Compound & Case & Theory & Remark & Mean energy of the minority-spin C p level in the conduction band (above the valence band edge) [eV] & Bottom of the minority-spin C p level in the conduction band (above the valence band edge) [eV] & Top of the minority-spin C p level in the conduction band (above the valence band edge) [eV] & Filling of the minority-spin C p level in the conduction band [%] & Share on C of the minority-spin C p level in the conduction band [%] \\
\hline
cubic BN (F-43m) with C on 6.25% of the B sites (5.3×10²¹ cm⁻³) & periodic array of neutral dopants, at the undoped r2SCAN lattice, site symmetry 3m, no spin-orbit coupling & TASK on r2SCAN geometries & not checked against measurements; the valence band edge is ill-defined & 5.84 & 5.10 & 6.10 & 0.0 & 43 \\